Crystal  Symmetry  Functional  Remark  ΔHf [eV/atom]
hexagonal SiGe  P6_3/mmc  PBE  -  0.3
rhombohedral LiWO3  R-3c  PBE  -  -2.1
HfPtSSe3  P3m1  optB88-vdW  doubtful: it includes the strain energy of another functional's geometry  -1.0
orthorhombic Na2BaSi4  Ima2  PBEsol  doubtful: it includes the strain energy of another functional's geometry  -0.2